Calculated properties

- MnSnO3 [R3c]: r2SCAN+U magnetic moment per atom 0.0 μB/atom
- Ba2BC2N2(CN) [Imm2]: r2SCAN meta-GGA magnetic moment per atom 0.0 μB/atom